Computed values

r2SCAN gives an O atom (bonded to 2 In and 1 Ga; 3.94 Å from the defect) at an O vacancy holding one H (charge +1; as H on metal; the missing O was bonded to 3 In; nearest metals In at 2.2 Å, In at 2.2 Å, In at 3.0 Å, Zn at 3.2 Å and In at 3.7 Å) in low-density amorphous structure of InGaZnO4 at 4.75 grams per cubic centimetre (remark: such values missed their lab check; a learned potential made the glass) a ¹⁷O NMR quadrupolar coupling parameter C_Q of 4.28 MHz and a quadrupolar asymmetry parameter ηQ of 0.27.